Computed values

a-InGaZnO4 at a low density of 4.75 g/cm³, O atom (of those within 4 Å) whose 1s level changes most at an O vacancy (charge 0)
functional: r²SCAN
remark: such values missed their lab check; a learned potential made the glass; some sites aren't minima in HSE06; some sites include a lasting rearrangement of the glass
30-site mean of the magnitude of C_Q = eQV_zz/h for O-17: 4.54 MHz
smallest magnitude of C_Q = e²qQ/h for ¹⁷O among 30 sites: 2.64 MHz
greatest magnitude of C_Q = e²qQ/h for ¹⁷O among 30 sites: 6.23 MHz
1σ variation over 30 sites in the unsigned ¹⁷O NMR quadrupolar coupling C_Q: 0.96 MHz
5-site mean of the magnitude of C_Q = eQV_zz/h for O-17 bound to 2 In and 1 Ga: 4.91 MHz
5-site mean of the magnitude of C_Q = eQV_zz/h for O-17 bound to 2 In and 1 Zn: 4.72 MHz